Simulation summary

[r2SCAN+rVV10] amorphous-phase Zn₂SiO₄, reaction Zn-O + H2 → Zn-H + H-O of one molecule with one Zn-O bond, at one 1.94 Å bond picked as typical, with the attacked Zn bonded to 4 O, and the leaving O to 1 Si and 2 Zn at angles of 101° and 134° to the bond, before the molecule comes (remark: a learned potential made the glass): net Bader charge of the zinc atom under attack = 1.35 e, net Bader charge on the departing O = -1.47 e
[r2SCAN+rVV10] amorphous-phase InGaZnO₄, reaction Zn-O + H2S → Zn-SH + H-O of one molecule with one Zn-O bond, at one 2 Å bond picked for a low transition state, with the attacked Zn bonded to 4 O, and the leaving O to 1 Ga, 2 Zn and 1 In at angles of 111°, 120° and 122° to the bond, before the molecule comes (remark: a learned potential made the glass): net Bader charge of the zinc atom under attack = 1.29 e, net Bader charge on the departing O = -1.28 e